Formula & Symmetry & Theory & Enthalpy of formation [eV atom⁻¹] \\
\hline
cubic Co8 Fe4 Ga1 Si3 & Pm-3m & PBEsol & -0.4 \\
Ni3Se4 & Fd-3m & r²SCAN & -0.4 \\
tetragonal Ru8 W1 & I4/mmm & BEEF-vdW & 0.1 \\
GaAlPSb & P2/m & PBEsol & 0.0 \\
tetragonal Au2 Ba1 Cl2 S2 Sr1 & P4mm & PET-MAD-S 1.6 (machine-learned potential) & -1.5 \\
orthorhombic Sn2 V1 & Fddd & PBEsol & -0.1 \\
hexagonal Ba1 Sn1 & P6$_3$/mmc & PBEsol & -0.5 \\
hexagonal Hf1 O1 Sc2 & P6$_3$/mmc & OFR2 & -1.5 \\
TiNi3Au2 & Cmmm & PET-OMat-S (machine-learned potential) & -0.3 \\
tetragonal Au1 Co1 Mg1 Ta1 & P4mm & r²SCAN & -0.1 \\
orthorhombic In2 Mn3 Si1 & Cmmm & r²SCAN & 0.0 \\
tetragonal Ga1 Ir4 Sc5 & P4/mmm & PET-OMat-S (machine-learned potential) & -0.9 \\
tetragonal Bi3 Cs1 Mg4 & P4/mmm & r²SCAN & -0.5 \\
orthorhombic Pb1 Sb1 Sc2 & Cmcm & HSE06 & -0.8 \\
rhombohedral C1 Hf3 N2 Zr1 & R3m & PBEsol & -1.4 \\
Ta4CdC2As & P-6m2 & r²SCAN & -0.5 \\